First-principles data

Compound  Method  Remark  Conduction offset (film less substrate) [eV]
R-3m Bi2Te2Se (0001) on a P-3m1 La2O3 (0001) substrate  r2SCAN+rVV10 with HSE06 band edges  this method missed its lab check  -4.11
I4mm Pb2ZrTiO6(110) [perovskite (100)] on Fm-3m NaCl(110)  r2SCAN+rVV10 with HSE06 band edges  this method missed its lab check  -2.03
R-3c Al2O3 (0001) on a Fm-3m PbTe (111) substrate  r2SCAN+rVV10 with HSE06 band edges  this method missed its lab check  5.65
Fm-3m PbS (100) on a Fm-3m K2PtCl6 (100) substrate  r2SCAN+rVV10 with HSE06 band edges  this method missed its lab check  -0.40
I-42d CuAlS2 (110) on a Fm-3m PbS (110) substrate  r2SCAN+rVV10 with HSE06 band edges  this method missed its lab check  2.40
Fm-3m PbS(100) on P63/mmc MoSe2(0001)  r2SCAN+rVV10 with HSE06 band edges  this method missed its lab check  -0.17
I4/mmm Ba4As2O (001) on a C2/c BiVO4 (010) substrate  r2SCAN+rVV10 with HSE06 band edges  this method missed its lab check  0.64
I-42d AgGaS2(101) on I-42d MgGeP2(101), fit 2  r2SCAN+rVV10 with HSE06 band edges  this method missed its lab check  -0.26